First-principles data

Task: estimate the DFT-HSE06 result for a N-on-O substitution neighboring a Zn-on-Sn substitution in rutile SnO2 (P4_2/mnm) (charge +2, spin 1/2, about C1 symmetry, nucleus: Sn with 6 O at 2.02 to 2.14 Å, 3.18 Å from the atom with the most spin).
Answer: net spin on the atom (in its Voronoi cell) 0.000 electrons, net s spin on the atom (in its PAW sphere) -0.001 electrons, net p spin on the atom (in its PAW sphere) -0.001 electrons and net f spin on the atom (in its PAW sphere) 0.001 electrons

Task: estimate the PBEsol on HSE06 geometries result for Sc on Hf's site next to Ta on Hf's site in monoclinic HfO2 (P21/c) (charge -1, spin 1/2, about C1 symmetry, nucleus: Ta with 7 O at 2.01 to 2.24 Å, part of the defect and with the most spin).
Answer: net spin on the atom (in its Voronoi cell) 0.546 electrons

Q: What does PBEsol on HSE06 geometries give for La on Al's site next to Zr on Al's site in alpha-Al2O3 (R-3c) (charge -1, spin 1, about C1 symmetry, nucleus: Zr with 6 O at 2.08 to 2.24 Å, part of the defect and with the most spin)?
A: The net spin on the atom (in its Voronoi cell) is 1.031 electrons.

Q: What does PBEsol on HSE06 geometries give for an As-on-Si substitution neighboring a Mg-on-Si substitution in 4H-SiC (P6_3mc) (4H polytype, charge 0, spin 1/2, on the quasi-cubic site of Si and the quasi-cubic site of Si, about C1 symmetry, nucleus: Si with 4 C at 1.85 to 1.89 Å, 1.85 Å from the atom with the most spin, the higher in isotropic coupling's size of 2 such)?
A: The net spin on the atom (in its Voronoi cell) is 0.005 electrons.